{"formula": "C14H14Cl2N4Pb", "sg": "P2/c, No. 13", "xc": "r2SCAN+rVV10", "volume [Å³ per atom]": 11.6}